First-principles data

| crystal | symmetry | theory | remark | ΔH_mix relative to SnHgS2 (P-3m1) and SnPbS2 (P-3m1) [meV atom⁻¹] |
|---|---|---|---|---|
| trigonal Sn3Hg2PbS6 | P-31m | r2SCAN | doubtful: the cell and its end members may not have kept one structure | 56.62 |
| trigonal Sn3HgPb2S6 | P-31m | HSE06 | doubtful: the cell and its end members may not have kept one structure | 66.28 |